{"formula": "initially bare NiAl(110), after adsorbing 13.0 F per nm²", "case": "removal of one surface atom as NiF2(g), 0.92 nm² cell", "xc": "rev-vdW-DF2//r²SCAN+rVV10", "remark": "not checked against measurements; a rebuilt layer, which a real surface needn't reach; an upper bound", "ΔE_removal at the most favorable site found, with any ligands drawn from the surface [eV]": 7.22}
{"formula": "restructured amorphous InGaZnO4 bearing OH groups, of which 5.2 per nm² have been replaced with fluorine", "case": "removal of one surface atom as ZnF2(g), periodic surface cell, 1.16 nm² in area", "xc": "RPBE//r²SCAN+rVV10", "remark": "not checked against measurements; an upper bound; one patch of a glass that a learned potential made", "ΔE_removal at the most favorable site found, with any ligands drawn from the surface [eV]": 2.94}
{"formula": "initially clean W(110) after adsorption of 7.1 Cl atoms per nm²", "case": "removal of one surface atom as WCl4(g), periodic surface cell, 0.85 nm² in area", "xc": "RPBE//r²SCAN+rVV10", "remark": "not checked against measurements; an upper bound", "ΔE_removal at the most favorable site found, with any ligands drawn from the surface [eV]": 6.51}
{"formula": "clean (110) surface of InP following HBr adsorption to a coverage of 6.1 molecules/nm²", "case": "removal of one surface atom as PBr3(g), periodic surface cell, 1.47 nm² in area", "xc": "r²SCAN+rVV10", "remark": "not checked against measurements; a rebuilt layer, which a real surface needn't reach; an upper bound", "ΔE_removal at the most favorable site found, with any ligands drawn from the surface [eV]": 5.03}
{"formula": "initially bare Al(110), after adsorbing 2.2 I per nm²", "case": "removal of one surface atom as AlI(g), 0.90 nm² cell", "xc": "RPBE//r²SCAN+rVV10", "remark": "not checked against measurements; an upper bound", "ΔE_removal at the most favorable site found, with any ligands drawn from the surface [eV]": 1.81}
{"formula": "GaN(0001) after 7.6 HCl per nm² adsorb on a surface having three Ga–OH and one Ga–H2O per four top-layer Ga atoms", "case": "removal of one surface atom as NH3(g), periodic surface cell, 1.05 nm² in area", "xc": "rev-vdW-DF2//r²SCAN+rVV10", "remark": "not checked against measurements; a rebuilt layer, which a real surface needn't reach; an upper bound; the polar slab has an unscreened field; the starting surface has a lower form", "ΔE_removal at the most favorable site found, with any ligands drawn from the surface [eV]": 1.48}
{"formula": "originally adsorbate-free (111) facet of bixbyite Y2O3 after an uptake of 9.3 HF per nm²", "case": "removal of one surface atom as YF3(g), periodic surface cell, 1.94 nm² in area", "xc": "HSE06//r²SCAN+rVV10", "remark": "not checked against measurements; a rebuilt layer, which a real surface needn't reach; an upper bound", "ΔE_removal at the most favorable site found, with any ligands drawn from the surface [eV]": 4.10}
{"formula": "1L-MoS2 after S → 2 O exchange at 5.7 S sites per nm²", "case": "removal of one surface atom as MoO3(g), periodic surface cell, 1.40 nm² in area", "xc": "RPBE//r²SCAN+rVV10", "remark": "not checked against measurements; a rebuilt layer, which a real surface needn't reach; an upper bound", "ΔE_removal at the most favorable site found, with any ligands drawn from the surface [eV]": 3.87}
{"formula": "Si3N4(0001) (β phase, starting termination 6.0 F/nm² and 6.0 NH/nm², then N → 3 F at 1.3 sites/nm²)", "case": "removal of one surface atom as SiF4(g), periodic surface cell, 1.50 nm² in area", "xc": "RPBE//r²SCAN+rVV10", "remark": "not checked against measurements; a rebuilt layer, which a real surface needn't reach; an upper bound", "ΔE_removal at the most favorable site found, with any ligands drawn from the surface [eV]": 2.51}
{"formula": "hydroxylated rutile SnO2(110), with 4.7 terminal OH and 4.7 bridging OH per nm², after adsorbing 3.1 HF per nm²", "case": "removal of one surface atom as H2O(g), periodic surface cell, 1.29 nm² in area", "xc": "r²SCAN+rVV10", "remark": "not checked against measurements; an upper bound; sensitive to the slab's thickness", "ΔE_removal at the most favorable site found, with any ligands drawn from the surface [eV]": 0.86}
{"formula": "initially bare RuAl(110), after adsorbing 1.0 Cl per nm²", "case": "removal of one surface atom as Ru(g), 1.00 nm² cell", "xc": "rev-vdW-DF2//r²SCAN+rVV10", "remark": "not checked against measurements; an upper bound; r2SCAN+rVV10's magnetism here may be an artefact", "ΔE_removal at the most favorable site found, with any ligands drawn from the surface [eV]": 7.48}
{"formula": "initially bare Cu(110), after adsorbing 11.2 F per nm²", "case": "removal of one surface atom as CuF(g), 0.72 nm² cell", "xc": "r²SCAN+rVV10", "remark": "not checked against measurements; a rebuilt layer, which a real surface needn't reach; an upper bound", "ΔE_removal at the most favorable site found, with any ligands drawn from the surface [eV]": 3.61}
{"formula": "(2×1)-reconstructed Si(100) with one H on every dimer atom after H→Cl exchange of 6.8 per nm²", "case": "removal of one surface atom as SiCl(g), periodic surface cell, 1.18 nm² in area", "xc": "HSE06//r²SCAN+rVV10", "remark": "not checked against measurements; an upper bound", "ΔE_removal at the most favorable site found, with any ligands drawn from the surface [eV]": 5.99}
{"formula": "initially bare TiN(100), after adsorbing 11.2 Br per nm²", "case": "removal of one surface atom as TiBr3(g), 0.71 nm² cell", "xc": "RPBE//r²SCAN+rVV10", "remark": "not checked against measurements; a rebuilt layer, which a real surface needn't reach; an upper bound", "ΔE_removal at the most favorable site found, with any ligands drawn from the surface [eV]": 0.82}
{"formula": "pristine Pt(111) surface", "case": "removal of one surface atom as Pt(g), periodic surface cell, 0.80 nm² in area", "xc": "rev-vdW-DF2//r²SCAN+rVV10", "remark": "not checked against measurements; an upper bound; r2SCAN+rVV10's magnetism here may be an artefact", "ΔE_removal at the most favorable site found, with any ligands drawn from the surface [eV]": 7.03}
{"formula": "clean (100) surface of MgO following HBr adsorption to a coverage of 8.5 molecules/nm²", "case": "removal of one surface atom as MgBr2(g), periodic surface cell, 1.41 nm² in area", "xc": "rev-vdW-DF2//r²SCAN+rVV10", "remark": "not checked against measurements; a rebuilt layer, which a real surface needn't reach; an upper bound", "ΔE_removal at the most favorable site found, with any ligands drawn from the surface [eV]": 3.22}
{"formula": "initially clean Ru(0001) after adsorption of 11.9 F atoms per nm²", "case": "removal of one surface atom as RuF(g), periodic surface cell, 0.76 nm² in area", "xc": "r²SCAN+rVV10", "remark": "not checked against measurements; an upper bound", "ΔE_removal at the most favorable site found, with any ligands drawn from the surface [eV]": 6.88}
{"formula": "rearranged configuration of a-Ta2O5 with surface OH after HF adsorption at 6.3 molecules/nm²", "case": "removal of one surface atom as TaF5(g), periodic surface cell, 1.27 nm² in area", "xc": "RPBE//r²SCAN+rVV10", "remark": "not checked against measurements; a rebuilt layer, which a real surface needn't reach; an upper bound; one patch of a glass that a learned potential made", "ΔE_removal at the most favorable site found, with any ligands drawn from the surface [eV]": 3.78}
{"formula": "4H-SiC(0001), with one H on each top Si atom, after adsorbing 6.1 O per nm²", "case": "removal of one surface atom as CO2(g), 0.98 nm² cell", "xc": "HSE06//r²SCAN+rVV10", "remark": "not checked against measurements; a rebuilt layer, which a real surface needn't reach; an upper bound; on the hexagonally stacked one of this polytype's two terraces; this coverage is unstable against its neighbours, or a lower structure was missed", "ΔE_removal at the most favorable site found, with any ligands drawn from the surface [eV]": 7.14}
{"formula": "diamond (100) surface, initially bare with (2×1) symmetric dimers, with 1.0 × 10¹⁴ O atoms/cm² adsorbed", "case": "removal of one surface atom as CO(g), periodic surface cell, 1.01 nm² in area", "xc": "HSE06//r²SCAN+rVV10", "remark": "not checked against measurements; an upper bound; r2SCAN+rVV10's magnetism here may be an artefact", "ΔE_removal at the most favorable site found, with any ligands drawn from the surface [eV]": 4.23}
{"formula": "dimerized Si0.5Ge0.5(100) (2×1) with one Cl at each end of every dimer, after O adsorption at an areal density of 3.3 atoms per nm²", "case": "removal of one surface atom as SiCl(g), periodic surface cell, 1.23 nm² in area", "xc": "HSE06//r²SCAN+rVV10", "remark": "not checked against measurements; a rebuilt layer, which a real surface needn't reach; an upper bound; one random arrangement of the alloy", "ΔE_removal at the most favorable site found, with any ligands drawn from the surface [eV]": 5.43}
{"formula": "OH-terminated a-HfO2 (6.7 OH/nm² before exposure) after taking up 6.7 HF/nm²", "case": "removal of one surface atom as HfF4(g), periodic surface cell, 1.20 nm² in area", "xc": "rev-vdW-DF2//r²SCAN+rVV10", "remark": "not checked against measurements; a rebuilt layer, which a real surface needn't reach; an upper bound; one patch of a glass that a learned potential made", "ΔE_removal at the most favorable site found, with any ligands drawn from the surface [eV]": 5.43}
{"formula": "initially bare Ni(111), after adsorbing 14.4 S per nm²", "case": "removal of one surface atom as Ni(g), 0.62 nm² cell", "xc": "r²SCAN+rVV10", "remark": "not checked against measurements; a rebuilt layer, which a real surface needn't reach; an upper bound; its electronic state is in doubt", "ΔE_removal at the most favorable site found, with any ligands drawn from the surface [eV]": 4.78}
{"formula": "initially bare Ir(111), after adsorbing 7.9 S per nm²", "case": "removal of one surface atom as Ir(g), 0.76 nm² cell", "xc": "rev-vdW-DF2//r²SCAN+rVV10", "remark": "not checked against measurements; an upper bound", "ΔE_removal at the most favorable site found, with any ligands drawn from the surface [eV]": 8.55}
{"formula": "Mo(110), with half a layer of O in threefold hollows (2×1), after adsorbing 3.6 F per nm²", "case": "removal of one surface atom as MoOF4(g), 1.12 nm² cell", "xc": "rev-vdW-DF2//r²SCAN+rVV10", "remark": "not checked against measurements; an upper bound", "ΔE_removal at the most favorable site found, with any ligands drawn from the surface [eV]": 6.58}
{"formula": "initially clean Pd(110) after adsorption of 9.3 Cl atoms per nm²", "case": "removal of one surface atom as PdCl2(g), periodic surface cell, 0.86 nm² in area", "xc": "RPBE//r²SCAN+rVV10", "remark": "not checked against measurements; a rebuilt layer, which a real surface needn't reach; an upper bound; its electronic state is in doubt; r2SCAN+rVV10's magnetism here may be an artefact", "ΔE_removal at the most favorable site found, with any ligands drawn from the surface [eV]": 1.10}
{"formula": "HCl-covered rutile TiO2(110) (3.5 HCl/nm², initially bare)", "case": "removal of one surface atom as H2O(g), periodic surface cell, 1.15 nm² in area", "xc": "HSE06//r²SCAN+rVV10", "remark": "not checked against measurements; a rebuilt layer, which a real surface needn't reach; an upper bound; sensitive to the slab's thickness", "ΔE_removal at the most favorable site found, with any ligands drawn from the surface [eV]": 1.12}
{"formula": "originally adsorbate-free (111) facet of bixbyite In2O3 after an uptake of 5.1 HBr per nm²", "case": "removal of one surface atom as H2O(g), periodic surface cell, 1.78 nm² in area", "xc": "RPBE//r²SCAN+rVV10", "remark": "not checked against measurements; a rebuilt layer, which a real surface needn't reach; an upper bound", "ΔE_removal at the most favorable site found, with any ligands drawn from the surface [eV]": 0.48}
{"formula": "initially bare NiSi(010), in the setting Pnma, whose b is the shortest axis, after adsorbing 14.2 Cl per nm²", "case": "removal of one surface atom as Ni(g), 1.13 nm² cell", "xc": "rev-vdW-DF2//r²SCAN+rVV10", "remark": "not checked against measurements; a rebuilt layer, which a real surface needn't reach; an upper bound; the starting surface has a lower form", "ΔE_removal at the most favorable site found, with any ligands drawn from the surface [eV]": 5.32}
{"formula": "hydroxylated wurtzite ZnO(0001) with 5.6 bridging OH per nm², plus 5.5 HF per nm² adsorbed on it", "case": "removal of one surface atom as H2O(g), periodic surface cell, 1.08 nm² in area", "xc": "RPBE//r²SCAN+rVV10", "remark": "not checked against measurements; a rebuilt layer, which a real surface needn't reach; an upper bound; the polar slab has an unscreened field", "ΔE_removal at the most favorable site found, with any ligands drawn from the surface [eV]": 0.90}
{"formula": "H-covered Ge(100) at 3.1 H atoms/nm², starting from the clean p(2×2) buckled-dimer surface", "case": "removal of one surface atom as GeH(g), periodic surface cell, 1.28 nm² in area", "xc": "rev-vdW-DF2//r²SCAN+rVV10", "remark": "not checked against measurements; an upper bound", "ΔE_removal at the most favorable site found, with any ligands drawn from the surface [eV]": 4.59}
{"formula": "α-cristobalite SiO2(101) with 4.9 single silanols per nm², after adsorbing 2.5 HCl per nm²", "case": "removal of one surface atom as H2O(g), 1.63 nm² cell", "xc": "rev-vdW-DF2//r²SCAN+rVV10", "remark": "not checked against measurements; an upper bound", "ΔE_removal at the most favorable site found, with any ligands drawn from the surface [eV]": 0.78}